DFT results

compound & symmetry & case & functional & work function φ [eV] \\
\hline
TiGeSb(113) & P4/nmm & - & r²SCAN & 4.59 \\
Ru3Ge(10-10) & P6_3/mmc & - & r²SCAN & 4.65 \\
NiIrSn2(111) & Pnnm & without spin polarization & r2SCAN+rVV10 & 4.44 \\
Al3C(10-11) & R-3m & - & r²SCAN & 3.85 \\